Computed values

Q: What does PBEsol ΔSCF on r2SCAN geometries give for Te on As's site next to a vacancy of In in CuAu-I ordered InGaAs2 (P-4m2) (In and Ga in alternate (001) planes (the real alloy is mostly random), charge -2, atom: Te with 2 Ga at 2.68 Å and 1 In at 2.81 Å, part of the defect) (remark: such values missed their lab check, which had only other elements; one k-point can split like atoms by about 0.3 eV)?
A: The core-level Te 3d binding-energy shift (relative to Te on As's site at charge +1) is -0.91 eV.

Q: What does r2SCAN ΔSCF give for the point defect Hg_Cd in CdTe (charge 0, atom: Te with 3 Cd at 2.84 Å and 1 Hg at 2.85 Å, 2.8 Å from the defect) (remark: such values missed their lab check, which had only other elements)?
A: The core-level Te 3d binding-energy shift (relative to the perfect crystal) is 0.00 eV, the initial-state part of the Te 3d shift (relative to the perfect crystal) is 0.09 eV and the final-state (screening) part of the Te 3d shift (relative to the perfect crystal) is -0.09 eV.